{"compound": "Mn2SeSO8", "space_group": "No. 38", "system": "spins ferromagnetic", "method": "PBEsol", "volume [Å³/atom]": 13}
{"compound": "LiBiNb2O6", "space_group": "No. 123", "method": "PBE", "volume [Å³/atom]": 13}
{"compound": "rock salt aluminum monophosphide", "space_group": "No. 225", "measured": "AlP (F-43m): zone-centre TO phonon 438 cm⁻¹", "method": "PBE", "remark": "without LO-TO splitting", "highest Γ-point phonon frequency [1/cm]": 225}
{"compound": "RbV4O10", "space_group": "No. 12", "method": "PBE+U", "volume [Å³/atom]": 15}
{"compound": "Nb2CAs MAX phase", "space_group": "P63/mmc", "system": "+2.4% biaxial strain in the (0001) plane", "method": "PBEsol", "volume [Å³/atom]": 14}
{"compound": "ordered MnZr0.5Ti0.5O3", "space_group": "No. 146", "system": "+3.6% biaxial strain in the (0001) plane", "method": "LDA+U", "remark": "not the ground state", "net spin moment [μB/atom]": 1.0}
{"compound": "ordered In0.5Ga0.5AlO3", "space_group": "No. 146", "method": "HSE06@PBE", "calculated band gap E_g [eV]": 4.6}
{"compound": "fcc Ir", "space_group": "Fm-3m", "measured": "a = 3.839 Å (fcc, synthetic), density 22.5 g/cm³ (given as specific gravity)", "method": "PBE", "unit cell dimension a [angstrom]": 3.873, "ρ_calc [g/cm^3]": 21.97, "average nearest-neighbor distance [angstrom]": 2.739}